DFT results

compound, symmetry, case, method, result
Al7P4As3, R3, "Si substituting for P (site 2 of 2), 1 in 12", r²SCAN, substitution energy 2.92 eV
PdBr₃, C2/m, "two-dimensional structure, 1L", r²SCAN+D3(BJ), cleavage energy 0.32 J/m²
Ta2Nb3Au, Cmmm, -, HSEsol, theoretical band gap 0.00 eV
V8Pt, I4/mmm, -, GGA-PBEsol, energy of formation -0.21 eV per atom